First-principles data

* SrLa5N6 in C2/m, monoclinic: r²SCAN resistivity × MFP, worst axis 28.1 ×10⁻¹⁶ Ω m²
* Nb4VIr5 in P4/mmm: r²SCAN NN V–Ir separation 2.61 Å, NN Nb–Ir separation 2.79 Å
* Y2CuAu in Amm2, orthorhombic: r²SCAN NN Cu–Au separation 2.82 Å, NN Y–Au separation 2.98 Å, NN Y–Cu separation 2.99 Å
* Ba2Bi3 in P4/mbm, tetragonal: r2SCAN+rVV10 Re ε_r at 633 nm wavelength -0.80, imaginary part of the dielectric constant at a wavelength of 633 nm 13
* Sc4AgZn2Ga in R-3m, rhombohedral: r²SCAN Sc 3d partial density of states at the Fermi level per eV per Sc atom 1.01, Ag 4d partial density of states at the Fermi level per eV per Ag atom 0.093, Zn 3d partial density of states at the Fermi level per eV per Zn atom 0.015, Ga 4s partial density of states at the Fermi level per eV per Ga atom 0.009, Ga 4p partial density of states at the Fermi level per eV per Ga atom 0.22
* Ba4AuN in Cmcm, orthorhombic: r²SCAN V_zz at the N nucleus -0.30 ×10²¹ V/m², EFG asymmetry parameter η at the N site 0.70, N quadrupolar coupling constant C_Q (absolute value) 0.148 MHz, N NQR frequency ν_NQR (highest line) 0.137 MHz
* SrInIO6 in P-31c, trigonal: HSE computed band gap E_g 4.18 eV
* AgInTeS4 in Imma, orthorhombic: r²SCAN energy separation between the two highest valence bands 0.00 eV